{"compound": "Mn2Ge3O8", "space_group": "C2/m", "method": "r²SCAN+U", "r2SCAN+U BTE phonon MFP at 50% thermal conductivity accumulation at room temperature [nm]": 50.3, "Γ_4ph/Γ_total of heat-carrying phonons at room temperature (r2SCAN+U, BTE) [%]": 4.1}
{"compound": "Mg2VO3", "space_group": "P-3m1", "method": "r²SCAN+U", "r2SCAN+U BTE phonon MFP at 50% thermal conductivity accumulation at room temperature [nm]": 27.3, "Γ_4ph/Γ_total of heat-carrying phonons at room temperature (r2SCAN+U, BTE) [%]": 7.0, "enhancement of lattice thermal conductivity by isotopic purification at room temperature (r2SCAN+U) [%]": 7.56}
{"compound": "double perovskite Ba2NiMoO6", "space_group": "Fm-3m", "method": "r²SCAN+U", "r2SCAN+U BTE phonon MFP at 50% thermal conductivity accumulation at room temperature [nm]": 32.1, "Γ_4ph/Γ_total of heat-carrying phonons at room temperature (r2SCAN+U, BTE) [%]": 6.9}
{"compound": "Cu2O3", "space_group": "R-3c", "method": "r²SCAN+U", "r2SCAN+U BTE phonon MFP at 50% thermal conductivity accumulation at room temperature [nm]": 95.6, "Γ_4ph/Γ_total of heat-carrying phonons at room temperature (r2SCAN+U, BTE) [%]": 2.6}
{"compound": "NiMnF6", "space_group": "R-3", "method": "r²SCAN+U", "r2SCAN+U BTE phonon MFP at 50% thermal conductivity accumulation at room temperature [nm]": 30.3, "Γ_4ph/Γ_total of heat-carrying phonons at room temperature (r2SCAN+U, BTE) [%]": 8.4}
{"compound": "Ra2CrNbO6", "space_group": "P63/mmc", "method": "r²SCAN+U", "r2SCAN+U BTE phonon MFP at 50% thermal conductivity accumulation at room temperature [nm]": 69.6, "Γ_4ph/Γ_total of heat-carrying phonons at room temperature (r2SCAN+U, BTE) [%]": 4.5}
{"compound": "LaBi3Ni4O12", "space_group": "P1", "method": "r²SCAN+U", "r2SCAN+U BTE phonon MFP at 50% thermal conductivity accumulation at room temperature [nm]": 18.1, "Γ_4ph/Γ_total of heat-carrying phonons at room temperature (r2SCAN+U, BTE) [%]": 15.8}
{"compound": "Cu5Cr2O10", "space_group": "P-1", "method": "r²SCAN+U", "r2SCAN+U BTE phonon MFP at 50% thermal conductivity accumulation at room temperature [nm]": 29.5, "Γ_4ph/Γ_total of heat-carrying phonons at room temperature (r2SCAN+U, BTE) [%]": 18.0, "proportion of r2SCAN+U κ_lat remaining with grain-boundary scattering in 50 nm grains at room temperature [%]": 65.5}
{"compound": "Mg11Mn2O13", "space_group": "Immm", "method": "r²SCAN+U", "r2SCAN+U BTE phonon MFP at 50% thermal conductivity accumulation at room temperature [nm]": 40.4, "Γ_4ph/Γ_total of heat-carrying phonons at room temperature (r2SCAN+U, BTE) [%]": 6.6, "enhancement of lattice thermal conductivity by isotopic purification at room temperature (r2SCAN+U) [%]": 4.9}
{"compound": "perovskite YTiO3", "space_group": "Pnma", "method": "r²SCAN+U", "r2SCAN+U BTE phonon MFP at 50% thermal conductivity accumulation at room temperature [nm]": 31.2, "Γ_4ph/Γ_total of heat-carrying phonons at room temperature (r2SCAN+U, BTE) [%]": 5.7, "proportion of r2SCAN+U κ_lat remaining with grain-boundary scattering in 50 nm grains at room temperature [%]": 61.3}
{"compound": "CaCoF6", "space_group": "R-3", "method": "r²SCAN+U", "r2SCAN+U BTE phonon MFP at 50% thermal conductivity accumulation at room temperature [nm]": 12.1, "Γ_4ph/Γ_total of heat-carrying phonons at room temperature (r2SCAN+U, BTE) [%]": 29.8}
{"compound": "Bi2CdMnO6", "space_group": "C2/c", "method": "r²SCAN+U", "r2SCAN+U BTE phonon MFP at 50% thermal conductivity accumulation at room temperature [nm]": 26.9, "Γ_4ph/Γ_total of heat-carrying phonons at room temperature (r2SCAN+U, BTE) [%]": 8.2}